Computed values

With r2SCAN, we obtain for Pt<sub>2</sub>AgCu<sub>3</sub> intermetallic (space group P4/mmm) a volume of 13.7 A^3/atom. With PBEsol, we obtain for CaMg2PAs (space group P3m1) a volume of 22.0 A^3/atom.